Simulation summary

VPdAu (space group C2); r2SCAN; net moment 0.00 μB/atom
MoAgSi2 (space group P2_1, monoclinic); r2SCAN; density 7.19 g/cm³; energy above competing phases 455 meV/atom; cohesive energy 4.36 eV/atom; states at Fermi level 0.53 per eV per atom
CoCO3 (cobalt(II) carbonate) (space group R-3c, rhombohedral); r2SCAN; largest atomic moment 2.59 μB; magnetisation 0.00 T; lead of parallel spins over the best other order -10 meV per magnetic atom; vs lab value: saturation magnetisation = 0.0603 T (in the basal plane, spontaneous weak ferromagnetic moment of canted antiferromagnet, not sublattice saturation)
Mn3CoSb5 (space group Cmc2_1, orthorhombic); PET-OMat, harmonic, on a structure that the potential relaxed and DFT didn't; lowest optical phonon at Γ (negative if imaginary) by a learned potential 36 cm⁻¹; highest phonon at Γ without the LO shift by a learned potential 240 cm⁻¹; lowest phonon among the waves that double the cell (negative if imaginary) by a learned potential 18 cm⁻¹; most imaginary phonon (negative, or 0 if there is none) by a learned potential 0 cm⁻¹; top of the phonon spectrum by a learned potential 240 cm⁻¹; mean phonon frequency by a learned potential 141 cm⁻¹
NO2 (nitrogen(IV) oxide) (space group Pnma, orthorhombic), (102) facet; r2SCAN+rVV10 (remark: perhaps lowered by a distortion); surface energy 0.11 J/m2
TiFeAl (space group P-3m1, trigonal); r2SCAN; bulk modulus 127 GPa
Y3HfPt4PbBi3 (space group I222); r2SCAN; energy of formation -1.07 eV/atom
Mg5B2 (space group P-6m2), compare: mixture; BEEF-vdW against the same mixture relaxed again; energy in BEEF-vdW above the mixture of its competing phases 26 meV per atom
HfCo2Bi (space group Pmma, orthorhombic); r2SCAN+rVV10; volume 18.8 Å³/atom
InSn2Sb(211) slab (space group I-42d, tetragonal); r2SCAN+rVV10; surface energy 0.64 J/m2
Rb2YSbS4 (space group R-3m, rhombohedral); r2SCAN, harmonic; lowest optical phonon at Γ (negative if imaginary) by r2SCAN -28 cm⁻¹; highest phonon at Γ without the LO shift by r2SCAN 296 cm⁻¹; lowest phonon among the waves that double the cell (negative if imaginary) by r2SCAN -82 cm⁻¹; most imaginary phonon (negative, or 0 if there is none) by r2SCAN -91 cm⁻¹; top of the phonon spectrum by r2SCAN 312 cm⁻¹
h-ferrosoferric oxide (space group Cmcm, orthorhombic); r2SCAN+U; largest atomic moment 3.89 μB; magnetisation 0.00 T; lead of parallel spins over the best other order -106 meV per magnetic atom; vs lab value: Fe3O4 (Fd-3m): ordered moment = 4 μB (powder, for Fe, 298 K, A (tetrahedral) site, room temperature uncertain); Fe3O4 (magnetite, Fd-3m): saturation magnetisation = 0.609 T (293 K)
Fe2PdS4 (space group C2/c); r2SCAN+rVV10; volume 19.9 Å³/atom
BaZrNbSe5 (space group P-1, triclinic); r2SCAN (remark: the magnetic order is undecided); net moment 0.04 μB/atom
HfNbMn4 (space group R3m, rhombohedral); r2SCAN; largest atomic moment 3.03 μB; magnetisation 0.58 T; size of the spin polarisation at Fermi level 20 %
CoFe2In3AlO10 (space group R3m, rhombohedral); r2SCAN+U; bulk modulus 186 GPa